Computed values

formula & space group & theory & result \\
\hline
In$_{6}$PSb$_{3}$As$_{2}$ & No. 5 & r²SCAN & highest zone-centre vibration of the computed cell 294.2 cm⁻¹; energy of mixing from In6PAs5 and In6PSb5 in the C222 structure 9.159 meV/atom \\
Ba3GeS4O & R3m & r²SCAN & highest zone-centre vibration of the computed cell 679.4 cm⁻¹; energy of mixing from Ba3GeO5 and Ba3GeS5 in the P-43m structure -11.72 meV/atom \\